- tetragonal Rb2MgAt4 (space group I4/mmm, tetragonal): r2SCAN+rVV10 ab-plane hole mass 1.6 mₑ, effective hole mass along the crystallographic c axis 1.2 mₑ
- orthorhombic ordered Hg0.5Cd0.5Se (space group Pmn21, orthorhombic): r2SCAN+rVV10 hole eff. mass (a direction) 0.54 mₑ, hole mass along the b-axis 0.94 mₑ, effective hole mass along the crystallographic c axis 1.2 mₑ
- monoclinic C5H10ClN3 (space group P21/c, monoclinic): r2SCAN+rVV10 hole eff. mass (a direction) 1.5 mₑ, hole effective mass mh* normal to the (001) plane 29 mₑ, hole mass along the b-axis 37 mₑ
- rhombohedral K4BeP2 (potassium beryllium phosphide) (space group R-3m, rhombohedral): r2SCAN+rVV10 ab-plane hole mass 3.3 mₑ, effective hole mass along the crystallographic c axis 21 mₑ